First-principles data

β-Si3N4(0001) with 6.0 NH2 and 6.0 NH per nm², band of the twist of NH2 bonded to Hf and Si (the highest in wavenumber of 3 such; one mode per cell) at the reacting site after the step N-H* + HfBr4 → N-HfBr3* + HBr, 1.5 nm² cell by r²SCAN+rVV10 (remark: the product may have lower forms) → share of the named motion in the band 70 %
amorphous SiO2 with 4.1 OH per nm², band of the wag of CH2 bonded to two C (one mode per cell) at the reacting site before the step O-H* + O-Si(nPr)Cl2* → (O)2Si(nPr)Cl* + HCl (earlier: Si(nPr)Cl3 binds at O-H and loses Cl as HCl), 1.5 nm² cell by r²SCAN+rVV10 (remark: one small patch, and a learned potential made the glass) → share of the named motion in the band 69 %
Ru(0001)-(2×2)-O (hcp hollow, 1/4 ML), band of the umbrella of CH3 bonded to N (mixed with the antisymmetric deformation of CH3 bonded to N; 8 modes per cell) at the reacting site after the step Ti(NMe2)4 → Ti(NMe2)3* + NMe2*, supercell cross-section 1.0 nm² by r²SCAN+rVV10 (remark: the product may have lower forms) → share of the named motion in the band 79 %
α-Al<sub>2</sub>O<sub>3</sub>(0001) (hydroxylated, bridging OH: 15.3 nm⁻²), band of the twist of CH2 bonded to C and Si (mixed with the rock of CH3 bonded to C; one mode per cell) at the reacting site after the step O-H* + Si(nPr)Cl3 → O-Si(nPr)Cl2* + HCl, supercell cross-section 1.4 nm² by r²SCAN+rVV10 (remark: the product may have lower forms) → share of the named motion in the band 41 %